Calculated properties

1. Sn₂WSiO₈ in R3m: LAK me* 0.72 m₀
2. Li₄OS in P4̄3m: PBEsol+D3(BJ) me* 0.41 m₀
3. ordered Ba₀.₅Sr₀.₅ZrO₃ in Amm2, +3% biaxial strain in the (001) plane: PBEsol me* 0.50 m₀
4. InAl₂P₂As in P3m1, +3.38% shear strain between [1-100] and [11-20]: LAK me* 0.39 m₀
5. AlB3N4 in Imm2, at 6 GPa: PBE+D3(BJ) me* 0.45 m₀
6. ordered GaSe₀.₅S₀.₅ in P6₃mc: PBE+D3(BJ) me* 0.16 m₀
7. GaAl₂Sb₃ in Imm2, -1% uniaxial strain along [010]: PBE (remark: doubtful) me* 0.14 m₀
8. InGa₂N₃ in I4̄m2: PBEsol me* 0.08 m₀
9. Ga₃P₂As in Imm2, +2.4% uniaxial strain along [001], other dimensions held: r²SCAN me* 0.09 m₀
10. PbCdSe2 in R3m: GLLB-SC me* 0.30 m₀
11. ordered Ge₀.₂₅Si₀.₇₅O₂ in C2/m: rSCAN me* 0.47 m₀
12. InAlO3 in R3c, +0.5% biaxial strain in the (0001) plane: PBE me* 0.27 m₀
13. ordered Cd₀.₅Zn₀.₅Ga₂O₄ in F4̄3m: PBEsol me* 0.21 m₀
14. Ta₂O₅ in Cmmm, -1% biaxial strain in the (001) plane: rev-vdW-DF2 (remark: doubtful) me* 0.40 m₀
15. LuAlTa₂O₈ in P2: PBE me* 2.42 m₀
16. ordered Sc₀.₂₅Ga₀.₂₅Al₀.₅N in Pm, +4.5% biaxial strain in the (010) plane, other dimensions held: PBE me* 0.29 m₀
17. CaVAsO₆ in Cm, +1% biaxial strain in the (001) plane: PBEsol (remark: doubtful) me* 4.62 m₀
18. RbSn₂As₃O₁₂ in R3̄: PBEsol+D3 me* 0.42 m₀
19. Li₂PbWO₆ in P4/m, on the lattice of Li2GeWO6: r²SCAN me* 0.31 m₀
20. Ba₄PdO₆ in R3̄c, +2.4% biaxial strain in the (10-10) plane, other dimensions held: PBE (remark: doubtful) me* 2.37 m₀
21. HfGeSi₂O₈ in Cmm2: AM05 me* 0.40 m₀
22. ordered BaZr₀.₅Ti₀.₅O₃ in Fm3̄m, +1% biaxial strain in the (001) plane: PBEsol me* 0.61 m₀
23. HfZr2GeO8 in Pmm2: PBE me* 0.36 m₀
24. ScBN₂ in Pmm2: optB88-vdW (remark: doubtful) me* 3.97 m₀
25. Mg₅Zn₂O₇ in C2/m: PBEsol me* 0.31 m₀
26. LiH₂OCl in Cmcm: WC me* 0.46 m₀
27. Si₂C₃ in I4̄m2: r²SCAN me* 0.36 m₀
28. ordered Ba₀.₅Sr₀.₅TiO₃ in R3m: rSCAN me* 0.79 m₀
29. ScBiAl₂O₆ in P3̄m1: r²SCAN me* 0.46 m₀
30. 2H-WSe2 in P63/mmc, +1% uniaxial strain along [1-100]: PBE+D3(BJ) (remark: doubtful) me* 0.46 m₀
31. CaGaGeH in P3m1, +1% biaxial strain in the (0001) plane: PBE me* 0.21 m₀
32. Al3B5N8 in Pm, at 1 GPa: PBE+D3(BJ) me* 1.18 m₀